Simulation summary

At the r2SCAN+rVV10 level, substitutional P on the Cd site in cubic ordered Mg<sub>0.75</sub>Cd<sub>0.25</sub>Te (space group P-43m) (ordered phase of the alloy) shows an on-site magnetic moment of P in the +2 charge state, integrated over the PAW sphere of 0.08 μB, an on-site magnetic moment of P in the 0 charge state, integrated over the PAW sphere of 0.29 μB and an on-site magnetic moment of P in the -2 charge state, integrated over the PAW sphere of 0.06 μB.